First-principles data

With DFT-r2SCAN, we obtain for Al3 Cd1 Th2 (P6/mmm, #191) a rigidity modulus of 43 GPa and a Young's modulus of elasticity of 109 GPa.

With r2SCAN+rVV10, we obtain for Be1 F6 Zn2 (P3̄1m, #162) a rigidity modulus of 51 GPa and a Young's modulus of elasticity of 136 GPa.

Calculations on Ca1 In2 Lu1 Rh2 (P2₁/m, #11) with DFT-r2SCAN yield a rigidity modulus of 29 GPa and a Young's modulus of elasticity of 78 GPa.

Calculations on Ni1 Pa1 Si1 (P3̄m1, #164) with DFT-r2SCAN yield a rigidity modulus of 62 GPa and a Young's modulus of elasticity of 163 GPa.

With DFT-r2SCAN, we obtain for Co1 P2 V1 (P3̄m1, #164) (spin-restricted) a rigidity modulus of 103 GPa and a Young's modulus of elasticity of 263 GPa.

With DFT-PBE, we obtain for WMo2Re5 (Cmmm) a rigidity modulus of 103 GPa and a Young's modulus of elasticity of 278 GPa.

Calculations on Cu1 In5 Se8 (P4̄2m, #111) with r2SCAN+rVV10 yield a rigidity modulus of 18 GPa and a Young's modulus of elasticity of 47 GPa.

With DFT-r2SCAN, we obtain for Cu2 Hf1 In1 (Fm3̄m, #225) a rigidity modulus of 57 GPa and a Young's modulus of elasticity of 149 GPa.

Calculations on B3P3N8 (Pm) with DFT-r2SCAN yield a rigidity modulus of 169 GPa and a Young's modulus of elasticity of 415 GPa.

With DFT-r2SCAN, we obtain for Al1 Ge1 Sc1 (Cmcm, #63) a rigidity modulus of 63 GPa and a Young's modulus of elasticity of 155 GPa.

Calculations on Mn1 Na1 O2 (I4₁/amd, #141) with r2SCAN+U yield a rigidity modulus of 67.6 GPa and a Young's modulus of elasticity of 171 GPa.

Calculations on Pb2TiVO6 (I4mm) with r2SCAN+U yield a rigidity modulus of 46 GPa and a Young's modulus of elasticity of 113 GPa.

With DFT-r2SCAN, we obtain for Al1 Cd1 Lu1 (P6₃mc, #186) a rigidity modulus of 54.7 GPa and a Young's modulus of elasticity of 132 GPa.

With DFT-r2SCAN, we obtain for B2 La1 Os2 (I4/mmm, #139) a rigidity modulus of 51 GPa and a Young's modulus of elasticity of 135 GPa.

With DFT-r2SCAN, we obtain for ZrNiGa (P63/mmc) a rigidity modulus of 52 GPa and a Young's modulus of elasticity of 140 GPa.

With DFT-r2SCAN, we obtain for Au1 La1 Pd1 Sn2 (P4/nmm, #129) a rigidity modulus of 24 GPa and a Young's modulus of elasticity of 68 GPa.

Calculations on C1 Mo4 P3 (P6₃/mmc, #194) with DFT-r2SCAN yield a rigidity modulus of 85 GPa and a Young's modulus of elasticity of 227 GPa.

With DFT-PBE, we obtain for Zr2ZnGa7 (Immm) a rigidity modulus of 44 GPa and a Young's modulus of elasticity of 113 GPa.

Calculations on Cr1 Te4 Ti2 (C2/m, #12) with DFT-r2SCAN yield a rigidity modulus of 33 GPa and a Young's modulus of elasticity of 82 GPa.

Calculations on SiO2 (R-3) with DFT-r2SCAN yield a rigidity modulus of 13 GPa and a Young's modulus of elasticity of 28 GPa. As measured, SiO2 (amorphous, fused quartz) has a shear modulus of 31 GPa (293 K). As measured, SiO2 (amorphous, fused silica) has a Young's modulus of 72 GPa (298 K).

Calculations on As1 Cd1 F1 O2 (P4/nmm, #129) with DFT-r2SCAN yield a rigidity modulus of 34 GPa and a Young's modulus of elasticity of 85 GPa.

Calculations on F6 Ir1 Pd1 (R3̄, #148) with DFT-r2SCAN yield a rigidity modulus of 20 GPa and a Young's modulus of elasticity of 51 GPa.

Calculations on Ta2 Ti1 V6 (P3̄m1, #164) with DFT-PBE yield a rigidity modulus of 25 GPa and a Young's modulus of elasticity of 71 GPa.

Calculations on LaOI (P4/nmm) with DFT-r2SCAN yield a rigidity modulus of 17 GPa and a Young's modulus of elasticity of 41 GPa.

Calculations on NaLiBe2As2 (P63/mmc) with DFT-r2SCAN yield a rigidity modulus of 33 GPa and a Young's modulus of elasticity of 81 GPa.

With DFT-r2SCAN, we obtain for MgHf (Pm-3m) a rigidity modulus of 40 GPa and a Young's modulus of elasticity of 103 GPa.

Calculations on H1 Ta1 W7 (Pmm2, #25) with DFT-r2SCAN yield a rigidity modulus of 135 GPa and a Young's modulus of elasticity of 354 GPa.

With r2SCAN+rVV10, we obtain for Ca1 Cu3 O4 (Cmmm, #65) a rigidity modulus of 49 GPa and a Young's modulus of elasticity of 128 GPa.

With DFT-r2SCAN, we obtain for ordered Ba₀.₅Ca₀.₅MnGe (P4/nmm, #129) a rigidity modulus of 27 GPa and a Young's modulus of elasticity of 64 GPa.

With DFT-r2SCAN, we obtain for Cu1 Na1 P1 (P6₃/mmc, #194) (spin-restricted) a rigidity modulus of 25 GPa and a Young's modulus of elasticity of 65 GPa.

Calculations on A15 V₃Co with DFT-r2SCAN yield a rigidity modulus of 120 GPa and a Young's modulus of elasticity of 307 GPa.

Calculations on Cu1 Gd1 S2 (P2₁/c, #14) with DFT-r2SCAN yield a rigidity modulus of 45 GPa and a Young's modulus of elasticity of 114 GPa.